Computed values

Within HSE06, with the vacuum from r2SCAN+rVV10, a (0001) slab of rhombohedral Ca1 O3 Te1 (R-3, rhombohedral) is found to have an ionisation potential at the HSE06 level of 5.75 eV and a hybrid-functional (HSE06) electron affinity at the most stable facet of 1.10 eV.

A (001) slab of tetragonal Br1 O1 Y1 (P4/nmm, tetragonal) was studied in HSE06, with the vacuum from r2SCAN+rVV10, where its ionisation potential at the HSE06 level equals 7.75 eV and its hybrid-functional (HSE06) electron affinity at the most stable facet equals 2.15 eV.

Within HSE06, with the vacuum from r2SCAN+rVV10, a (100) slab of tetragonal Cu1 Ga1 Se4 Sn1 (I-4, tetragonal) (against: TiO2) is found to have an ionisation potential at the HSE06 level of 6.33 eV and an electron affinity (EA) from the HSE06 hybrid functional of 4.92 eV.

A (211) slab of pyrochlore Cd2Sb2O7 (against: water) was studied in HSE06, as a correction to r2SCAN+rVV10, where its ionisation potential at the HSE06 level equals 7.73 eV and its electron affinity (EA) from the HSE06 hybrid functional equals 5.41 eV.

Within HSE06, with the vacuum from r2SCAN+rVV10, a (10-11) slab of rhombohedral Li2 O5 Os1 (R32, rhombohedral) is found to have an ionisation potential at the HSE06 level of 7.69 eV and a hybrid-functional (HSE06) electron affinity at the most stable facet of 4.45 eV.

A (0001) slab of trigonal Cd2 Cl2 O1 (P-3m1, trigonal) was studied in HSE06, with the vacuum from r2SCAN+rVV10, where its ionisation potential at the HSE06 level equals 8.50 eV and its electron affinity (EA) from the HSE06 hybrid functional equals 5.98 eV.

Within HSE06, with the vacuum from r2SCAN+rVV10, a (100) slab of defect chalcopyrite HgAl2Te4 is found to have an ionisation potential at the HSE06 level of 6.12 eV and a hybrid-functional (HSE06) electron affinity at the most stable facet of 4.29 eV.

A (0001) slab of trigonal Bi1 Na1 O6 Te1 (P312, trigonal) was studied in HSE06, with the vacuum from r2SCAN+rVV10, where its ionisation potential at the HSE06 level equals 7.83 eV and its hybrid-functional (HSE06) electron affinity at the most stable facet equals 4.89 eV.

Within HSE06, with the vacuum from r2SCAN+rVV10, the (102) surface of WO3 (P21/c) (against: Si) is found to have an ionisation potential at the HSE06 level of 9.95 eV and an electron affinity (EA) from the HSE06 hybrid functional of 6.70 eV.

A (001) slab of α-ZrNCl (Pmmn, orthorhombic) was studied in HSE06, with the vacuum from r2SCAN+rVV10, where its ionisation potential at the HSE06 level equals 7.21 eV and its hybrid-functional (HSE06) electron affinity at the most stable facet equals 4.29 eV.

Within HSE06, with the vacuum from r2SCAN+rVV10, a (100) slab of tetragonal O1 Se1 Th1 (P4/nmm, tetragonal) is found to have an ionisation potential at the HSE06 level of 4.57 eV and an electron affinity (EA) from the HSE06 hybrid functional of 3.00 eV.

Within HSE06, with the vacuum from r2SCAN+rVV10, a (001) slab of tetragonal Ag2 Na1 Se4 Ta1 (I-42m, tetragonal) is found to have an ionisation potential at the HSE06 level of 6.22 eV and a hybrid-functional (HSE06) electron affinity at the most stable facet of 3.91 eV.

A (001) slab of tetragonal Al2 P1 S2 Tl1 (P-4m2, tetragonal) was studied in HSE06, with the vacuum from r2SCAN+rVV10, where its ionisation potential at the HSE06 level equals 4.46 eV and its hybrid-functional (HSE06) electron affinity at the most stable facet equals 2.18 eV.

A (01-15) slab of rhombohedral Cl6 Na2 Sn1 (R-3, rhombohedral) (against: GaAs) was studied in HSE06, with the vacuum from r2SCAN+rVV10, where its ionisation potential at the HSE06 level equals 8.49 eV and its electron affinity (EA) from the HSE06 hybrid functional equals 4.02 eV.

Within HSE06, with the vacuum from r2SCAN+rVV10, a (001) slab of tetragonal Br1 Se2 Tl5 (I4/mcm, tetragonal) is found to have an ionisation potential at the HSE06 level of 3.98 eV and a hybrid-functional (HSE06) electron affinity at the most stable facet of 3.63 eV.

A (0001) slab of rhombohedral Al1 O2 Tl1 (R32, rhombohedral) was studied in HSE06, with the vacuum from r2SCAN, where its ionisation potential at the HSE06 level equals 5.51 eV and its electron affinity (EA) from the HSE06 hybrid functional equals 2.04 eV.